Simulation summary

1. Cd2SrK2S4 in C2/m, no. 12: r²SCAN average distance from K to its 14 nearest neighbors 3.713 Å